GeO<sub>2</sub> in I4<sub>1</sub>/amd by r2SCAN => calculated bandgap 3.29 eV; vs measured: GeO2 (amorphous): optical gap 5.63 eV